| Formula | Space group | Case | Functional | Remark | Result | experiment |
|---|---|---|---|---|---|---|
| ordered NbS<sub>1.5</sub>Se<sub>0.5</sub> | No. 187 | 20% unlike-species pairs, P-6m2 ordering | PBE+D3(BJ) | - | mean atomic volume 19.3 Å³ per atom | - |
| Ga<sub>2</sub>BP<sub>3</sub> | No. 44 | (001)-plane biaxial strain: -1.5% | DFT (PBEsol) | doubtful | static relative permittivity 12.1 | - |
| NbMoS4 | P-6m2 | +4.5% biaxial strain in the (0001) plane, other dimensions held | r2SCAN+SOC | - | theoretical band gap E<sub>g</sub> 0.00 eV | - |
| W<sub>2</sub>MoO<sub>9</sub> | No. 65 | - | PET-OMat-S (machine-learned potential) | without LO-TO splitting | highest optical phonon frequency at Γ 934 cm-1 | - |
| TiSi3O8 | C2 | - | DFT (PBE) | - | theoretical band gap E<sub>g</sub> 4.49 eV | - |
| Ga<sub>2</sub>AlP<sub>2</sub>Sb | No. 119 | - | SCAN | - | hole eff. mass (directional harmonic avg.) 0.170 m_0 | - |
| GaBSb<sub>2</sub> | No. 160 | - | PET-MAD-S 1.6 (machine-learned potential) | - | frequency of the lowest Γ-point optical mode (negative values denote imaginary frequencies) 61.87 cm-1 | - |
| Cu<sub>2</sub>PbPAs | No. 99 | at 8 GPa | DFT (PBE) | - | DOS near E<sub>F</sub> (about ±0.2 eV) 0.329 states/eV per atom | - |
| SnZnHgTe<sub>3</sub> | No. 44 | - | DFT (r2SCAN) | - | mean atomic volume 36.1 Å³ per atom | - |
| AsTe | No. 225 | (001)-plane biaxial strain: +0.5% | DFT-LDA | - | DOS near E<sub>F</sub> (about ±0.2 eV) 0.514 states/eV per atom; mean carrier speed at the Fermi energy 15.21 10⁵ m/s; strain-induced change in total energy 0.576 meV/atom; ⟨σ<sub>∥</sub>⟩ (tension positive) 0.864 GPa | - |
| Al<sub>3</sub>Ta<sub>3</sub>N<sub>8</sub> | No. 174 | at 10 GPa | HSE06@PBE | - | theoretical lowest direct band-gap energy E<sub>dir</sub> 3.003 eV | - |
| WO<sub>3</sub> | No. 40 | in the unit cell of CrO<sub>3</sub> | PBE+D3(BJ) | - | theoretical band gap E<sub>g</sub> 2.72 eV | unstrained WO3 (phase not stated): band gap 2.8 eV (orthorhombic) |
| ZnSiO3 | Ibam | +0.5% uniaxial strain along [010] | HSE06@PBE | - | theoretical band gap E<sub>g</sub> 5.41 eV | - |
| Mo3ReS8 | Imm2, orthorhombic | -1.5% biaxial strain in the (010) plane | vdW-DF | - | DOS near E<sub>F</sub> (about ±0.4 eV) 0.255 states/eV per atom; strain-induced change in total energy 4.649 meV/atom; ⟨σ<sub>∥</sub>⟩ (tension positive) -2.639 GPa | - |
| InSc<sub>2</sub>N<sub>3</sub> | No. 164 | - | DFT (PBEsol) | - | theoretical band gap E<sub>g</sub> 0.95 eV | - |
| Cu<sub>2</sub>ScAlO<sub>4</sub> | No. 10 | - | DFT (PBE) | - | static relative permittivity 12.5 | - |